* YLuH<sub>4</sub> (P4/mmm, #123), periodic 1/1 multilayer: DFT (r2SCAN) basal-plane resistivity due to electron-phonon scattering at room temperature 16.10 μΩ cm, phonon-limited electrical resistivity ρ<sub>c</sub> at room temperature 15.81 μΩ cm, λ<sub>e</sub>-ph 0.325, electron mean free path at room temperature 9.543 nm
* BaPd<sub>2</sub>P<sub>2</sub> (I4/mmm, #139): DFT (r2SCAN) basal-plane resistivity due to electron-phonon scattering at room temperature 55.67 μΩ cm, phonon-limited electrical resistivity ρ<sub>c</sub> at room temperature 180.3 μΩ cm, λ<sub>e</sub>-ph 1.365, electron mean free path at room temperature 2.028 nm
* ZrRh<sub>2</sub> (P6<sub>3</sub>/mmc, #194), keeping the NbRh<sub>2</sub> lattice: DFT-PBEsol basal-plane resistivity due to electron-phonon scattering at room temperature 29.55 μΩ cm, phonon-limited electrical resistivity ρ<sub>c</sub> at room temperature 13.60 μΩ cm, λ<sub>e</sub>-ph 0.241, electron mean free path at room temperature 8.683 nm
* η-Ti3N2 (R-3m): DFT (r2SCAN) basal-plane resistivity due to electron-phonon scattering at room temperature 51.80 μΩ cm, phonon-limited electrical resistivity ρ<sub>c</sub> at room temperature 30.60 μΩ cm, λ<sub>e</sub>-ph 0.334, electron mean free path at room temperature 5.369 nm
* Ti3MoIn2 (P4/mmm): DFT (r2SCAN) basal-plane resistivity due to electron-phonon scattering at room temperature 81.12 μΩ cm, λ<sub>e</sub>-ph 0.641, electron mean free path at room temperature 3.673 nm
* W<sub>2</sub>GeSi<sub>3</sub> (P4/mmm, #123): DFT (r2SCAN) basal-plane resistivity due to electron-phonon scattering at room temperature 15.06 μΩ cm, phonon-limited electrical resistivity ρ<sub>c</sub> at room temperature 10.17 μΩ cm, λ<sub>e</sub>-ph 0.093, electron mean free path at room temperature 41.45 nm
* TiSnTe (P4/nmm, #129): DFT-PBEsol (remark: doubtful) basal-plane resistivity due to electron-phonon scattering at room temperature 35.23 μΩ cm, phonon-limited electrical resistivity ρ<sub>c</sub> at room temperature 260.2 μΩ cm, λ<sub>e</sub>-ph 0.141, electron mean free path at room temperature 7.481 nm
* Ni2AgAl3 (P4/mmm): DFT (r2SCAN) basal-plane resistivity due to electron-phonon scattering at room temperature 6.695 μΩ cm, phonon-limited electrical resistivity ρ<sub>c</sub> at room temperature 8.028 μΩ cm, λ<sub>e</sub>-ph 0.306, electron mean free path at room temperature 16.97 nm
* BaZnAlSi<sub>2</sub> (I-4m2, #119): DFT (r2SCAN) basal-plane resistivity due to electron-phonon scattering at room temperature 35.58 μΩ cm, phonon-limited electrical resistivity ρ<sub>c</sub> at room temperature 70.91 μΩ cm, λ<sub>e</sub>-ph 0.917, electron mean free path at room temperature 5.914 nm
* YPd<sub>2</sub>Al<sub>3</sub> (P6/mmm, #191): DFT (r2SCAN) basal-plane resistivity due to electron-phonon scattering at room temperature 17.65 μΩ cm, phonon-limited electrical resistivity ρ<sub>c</sub> at room temperature 10.77 μΩ cm, λ<sub>e</sub>-ph 0.415, electron mean free path at room temperature 10.56 nm
* Zr<sub>6</sub>CN<sub>5</sub> (P-31m, #162), keeping the Nb<sub>6</sub>CN<sub>5</sub> lattice: DFT-PBEsol basal-plane resistivity due to electron-phonon scattering at room temperature 16.98 μΩ cm, phonon-limited electrical resistivity ρ<sub>c</sub> at room temperature 8.681 μΩ cm, λ<sub>e</sub>-ph 0.361, electron mean free path at room temperature 10.99 nm
* Y<sub>3</sub>NiIn<sub>2</sub>Al<sub>3</sub> (P-62m, #189): DFT (r2SCAN) basal-plane resistivity due to electron-phonon scattering at room temperature 22.40 μΩ cm, phonon-limited electrical resistivity ρ<sub>c</sub> at room temperature 57.08 μΩ cm, λ<sub>e</sub>-ph 0.185, electron mean free path at room temperature 11.79 nm
* SrAg<sub>2</sub>Ge<sub>2</sub> (I4/mmm, #139): DFT (r2SCAN) basal-plane resistivity due to electron-phonon scattering at room temperature 15.97 μΩ cm, phonon-limited electrical resistivity ρ<sub>c</sub> at room temperature 9.224 μΩ cm, λ<sub>e</sub>-ph 0.383, electron mean free path at room temperature 12.75 nm
* BaPdAgCd (R3m, #160): DFT (r2SCAN) basal-plane resistivity due to electron-phonon scattering at room temperature 13.84 μΩ cm, phonon-limited electrical resistivity ρ<sub>c</sub> at room temperature 48.52 μΩ cm, λ<sub>e</sub>-ph 0.349, electron mean free path at room temperature 10.34 nm
* PtAg<sub>5</sub> (P-6m2, #187): DFT (r2SCAN) basal-plane resistivity due to electron-phonon scattering at room temperature 2.273 μΩ cm, phonon-limited electrical resistivity ρ<sub>c</sub> at room temperature 4.665 μΩ cm, λ<sub>e</sub>-ph 0.178, electron mean free path at room temperature 39.65 nm
* Ca<sub>4</sub>MgAg (P4/mmm, #123): DFT (r2SCAN) basal-plane resistivity due to electron-phonon scattering at room temperature 13.48 μΩ cm, phonon-limited electrical resistivity ρ<sub>c</sub> at room temperature 14.62 μΩ cm, λ<sub>e</sub>-ph 0.237, electron mean free path at room temperature 12.05 nm
* LaIr<sub>3</sub>Cu<sub>2</sub> (P6/mmm, #191): DFT (r2SCAN) basal-plane resistivity due to electron-phonon scattering at room temperature 45.25 μΩ cm, phonon-limited electrical resistivity ρ<sub>c</sub> at room temperature 38.30 μΩ cm, λ<sub>e</sub>-ph 0.426, electron mean free path at room temperature 4.102 nm
* SrCa<sub>2</sub>Ga (P4mm, #99): DFT (r2SCAN) basal-plane resistivity due to electron-phonon scattering at room temperature 35.16 μΩ cm, phonon-limited electrical resistivity ρ<sub>c</sub> at room temperature 29.61 μΩ cm, λ<sub>e</sub>-ph 0.341, electron mean free path at room temperature 7.117 nm
* Pt5Au (P-62m), on the lattice of Pt5Cu: DFT-PBEsol basal-plane resistivity due to electron-phonon scattering at room temperature 17.04 μΩ cm, phonon-limited electrical resistivity ρ<sub>c</sub> at room temperature 22.04 μΩ cm, λ<sub>e</sub>-ph 0.561, electron mean free path at room temperature 3.780 nm
* Ta<sub>4</sub>GaC<sub>2</sub>As (P-6m2, #187): DFT (r2SCAN) basal-plane resistivity due to electron-phonon scattering at room temperature 14.43 μΩ cm, phonon-limited electrical resistivity ρ<sub>c</sub> at room temperature 64.57 μΩ cm, λ<sub>e</sub>-ph 0.366, electron mean free path at room temperature 8.364 nm
* AgHfZn<sub>4</sub> (P6/mmm, #191), keeping the MgHfZn<sub>4</sub> lattice: DFT (r2SCAN) basal-plane resistivity due to electron-phonon scattering at room temperature 26.20 μΩ cm, phonon-limited electrical resistivity ρ<sub>c</sub> at room temperature 15.29 μΩ cm, λ<sub>e</sub>-ph 0.539, electron mean free path at room temperature 6.136 nm
* CaYRu<sub>2</sub>Si<sub>2</sub> (P4mm, #99): DFT (r2SCAN) basal-plane resistivity due to electron-phonon scattering at room temperature 36.21 μΩ cm, phonon-limited electrical resistivity ρ<sub>c</sub> at room temperature 71.43 μΩ cm, λ<sub>e</sub>-ph 0.299, electron mean free path at room temperature 5.207 nm
* Ni<sub>2</sub>SnSb (P-6m2, #187), +2.4% biaxial (0001) strain at constant perpendicular cell length: DFT (r2SCAN) basal-plane resistivity due to electron-phonon scattering at room temperature 6.857 μΩ cm, phonon-limited electrical resistivity ρ<sub>c</sub> at room temperature 17.36 μΩ cm, λ<sub>e</sub>-ph 0.280, electron mean free path at room temperature 12.36 nm
* HfWRuC (P-6m2, #187), keeping the TiWRuC lattice: DFT (r2SCAN) basal-plane resistivity due to electron-phonon scattering at room temperature 16.29 μΩ cm, phonon-limited electrical resistivity ρ<sub>c</sub> at room temperature 66.43 μΩ cm, λ<sub>e</sub>-ph 0.405, electron mean free path at room temperature 6.080 nm
* ZrTiB<sub>4</sub> (P6/mmm, #191), periodic 1/1 multilayer: DFT-PBEsol (remark: doubtful: two programs disagree under PBEsol) basal-plane resistivity due to electron-phonon scattering at room temperature 4.959 μΩ cm, phonon-limited electrical resistivity ρ<sub>c</sub> at room temperature 7.508 μΩ cm, λ<sub>e</sub>-ph 0.107
* ScZn<sub>2</sub>Al (P4/mmm, #123), keeping the ScZn<sub>2</sub>Ga lattice: DFT-PBEsol basal-plane resistivity due to electron-phonon scattering at room temperature 14.52 μΩ cm, phonon-limited electrical resistivity ρ<sub>c</sub> at room temperature 13.15 μΩ cm, λ<sub>e</sub>-ph 0.423, electron mean free path at room temperature 6.845 nm
* Al2ScSn (P4/mmm): DFT (r2SCAN) basal-plane resistivity due to electron-phonon scattering at room temperature 13.44 μΩ cm, phonon-limited electrical resistivity ρ<sub>c</sub> at room temperature 11.71 μΩ cm, λ<sub>e</sub>-ph 0.528, electron mean free path at room temperature 8.185 nm
* GaBNSb (P3m1, #156), +2.4% biaxial strain parallel to (0001): DFT (r2SCAN) basal-plane resistivity due to electron-phonon scattering at room temperature 41.99 μΩ cm, phonon-limited electrical resistivity ρ<sub>c</sub> at room temperature 99.86 μΩ cm, λ<sub>e</sub>-ph 0.355, electron mean free path at room temperature 9.210 nm
* Ti<sub>2</sub>MoGa (P4/mmm, #123): DFT (r2SCAN) basal-plane resistivity due to electron-phonon scattering at room temperature 21.58 μΩ cm, phonon-limited electrical resistivity ρ<sub>c</sub> at room temperature 36.06 μΩ cm, λ<sub>e</sub>-ph 0.420, electron mean free path at room temperature 5.518 nm
* RhCu<sub>2</sub>Al<sub>3</sub> (P-3m1, #164): DFT (r2SCAN) basal-plane resistivity due to electron-phonon scattering at room temperature 6.970 μΩ cm, phonon-limited electrical resistivity ρ<sub>c</sub> at room temperature 10.52 μΩ cm, λ<sub>e</sub>-ph 0.244, electron mean free path at room temperature 17.69 nm
* Zr<sub>2</sub>TiAu (P4/mmm, #123), keeping the Zr<sub>2</sub>TiCu lattice: DFT-PBEsol basal-plane resistivity due to electron-phonon scattering at room temperature 43.12 μΩ cm, phonon-limited electrical resistivity ρ<sub>c</sub> at room temperature 92.01 μΩ cm, λ<sub>e</sub>-ph 0.678, electron mean free path at room temperature 2.944 nm
* Ca<sub>2</sub>Pd<sub>3</sub>Cu (R-3m, #166): DFT (r2SCAN) basal-plane resistivity due to electron-phonon scattering at room temperature 10.99 μΩ cm, phonon-limited electrical resistivity ρ<sub>c</sub> at room temperature 8.579 μΩ cm, λ<sub>e</sub>-ph 0.153, electron mean free path at room temperature 17.57 nm